Computed values

BaEuRu2Ir2Ge4 [C222] / r2SCAN meta-GGA / mixing enthalpy with respect to I-4m2 BaRuIrGe2 and I-4m2 EuRuIrGe2: 27.43 meV atom⁻¹ / Poisson's ratio (Hill): 0.217 / polycrystalline longitudinal elastic wave velocity vl: 4.198 km s⁻¹ / isotropic aggregate VS: 2.525 km s⁻¹ / Debye temperature from elastic wave velocities: 308.3 K